DFT results

Q: What does MS-B86bl give for Nb4BC7 (space group P-6m2) (remark: doubtful: the cell and its end members may not have kept one structure)?
A: The energy of mixing ΔE_mix (reference states: NbB2 and NbC2, both in space group P63/mmc) is -60.78 meV per atom.

Task: estimate the MS-B86bl result for Nb4B7C (space group P-6m2) (remark: doubtful: the cell and its end members may not have kept one structure).
Answer: energy of mixing ΔE_mix (reference states: NbB2 and NbC2, both in space group P63/mmc) 0.069 meV per atom